DFT results

Q: What does DFT-r2SCAN give for TaNb₂Ni₂Al₇ (space group Cm)?
A: The minimum distance from Al to its nearest neighbors is 2.594 Å and the longest Al bond length in the first coordination shell is 3.018 Å.